Computed values

TiSi2C3 in P3m1, at 10 GPa by PBEsol on HSE06 bands + spin-orbit coupling (remark: doubtful) => hole mobility in the ab plane at 300 K 143.6 cm²/Vs
rhombohedral ZnAlAsS in R3m by PBEsol on HSE06 bands + spin-orbit coupling => hole mobility in the ab plane at 300 K 183.9 cm²/Vs, hole mobility along the c axis at 300 K 33.00 cm²/Vs, mean mobility of holes parallel to the strained plane at 300 K 183.9 cm²/Vs, hole mobility perpendicular to the strained plane at 300 K 33.00 cm²/Vs
trigonal indium aluminum nitride InAlN2 in P3m1 by PBEsol on HSE06 bands + spin-orbit coupling => hole mobility in the ab plane at 300 K 48.69 cm²/Vs, hole mobility along the c axis at 300 K 0.515 cm²/Vs, μ_h along the stress axis at 300 K 0.515 cm²/Vs, 300 K mobility of holes averaged over directions perpendicular to the stress 48.69 cm²/Vs
tetragonal Al3PSb2 in I-4m2 by PBEsol on HSE06 bands + spin-orbit coupling => hole mobility in the ab plane at 300 K 1020 cm²/Vs, hole mobility along the c axis at 300 K 537.6 cm²/Vs, mean mobility of holes parallel to the strained plane at 300 K 1020 cm²/Vs, hole mobility perpendicular to the strained plane at 300 K 537.6 cm²/Vs
delafossite AgInO2 in R-3m by PBEsol on HSE06 bands + spin-orbit coupling => hole mobility in the ab plane at 300 K 17.27 cm²/Vs, hole mobility along the c axis at 300 K 13.37 cm²/Vs, μ_h along the stress axis at 300 K 17.27 cm²/Vs, 300 K mobility of holes averaged over directions perpendicular to the stress 15.32 cm²/Vs
hexagonal SiGe in P-6m2 by PBEsol on HSE06 bands + spin-orbit coupling (remark: doubtful) => hole mobility in the ab plane at 300 K 5826 cm²/Vs, mean mobility of holes parallel to the strained plane at 300 K 5826 cm²/Vs
tetragonal scandium aluminum nitride ScAl2N3 in I-4m2 by PBEsol on HSE06 bands + spin-orbit coupling => hole mobility in the ab plane at 300 K 18.81 cm²/Vs, hole mobility along the c axis at 300 K 28.42 cm²/Vs, μ_h along the stress axis at 300 K 28.42 cm²/Vs, 300 K mobility of holes averaged over directions perpendicular to the stress 18.81 cm²/Vs
rhombohedral ZnAlPS in R3m by PBEsol on HSE06 bands + spin-orbit coupling (remark: doubtful) => hole mobility in the ab plane at 300 K 87.90 cm²/Vs, hole mobility along the c axis at 300 K 25.77 cm²/Vs, mean mobility of holes parallel to the strained plane at 300 K 56.84 cm²/Vs, hole mobility perpendicular to the strained plane at 300 K 87.90 cm²/Vs